formula  space group  method  result
RaGe4O9  P321  Boltzmann equation in the hybrid HSE06  wave-like tunneling fraction of κL at 300 K from the Boltzmann transport equation with HSE06 14.49 %; mean relative phonon linewidth at 300 K (HSE06) 1.3 %
Ge1 P1 Se1  Pnna  a photodiode's simulation (drift-diffusion, with HSE06's gap and AMSET on r2SCAN's bands)  photodiode cut-off frequency 3.58 GHz; η × f_3dB 3.58 GHz; J_sat 158.6 A/cm²; QE at 355 nm 100 %